Calculated properties

Crystal, Symmetry, Case, Functional, Remark, Mean distance from the doped site to its nearest neighbour [Å]
ZrSe3, P21/m, "Ni substituting for Se (site 2 of 3), 1 in 24", r2SCAN+rVV10, doubtful: a label or description may not fit the structure that was computed, 2.334